First-principles data

* underdense amorphous InGaZnO₄ of density 4.75 g/cm³, In atom (with a share of the trapped electrons; neighbours O at 2.14, 2.14 and 2.18 Å; nearest metal In at 2.96 Å; 1.87 Å from the defect) at an O vacancy (charge 0; the missing O was bonded to 3 In; nearest metals In at 1.9 Å, In at 2.0 Å, In at 3.0 Å, Zn at 3.3 Å and In at 3.6 Å): LAK on r2SCAN geometries (remark: such values missed their lab check, which had only other elements; a learned potential made the glass) nuclear quadrupole interaction constant C_Q(¹¹⁵In) 123 MHz, η (EFG) 0.79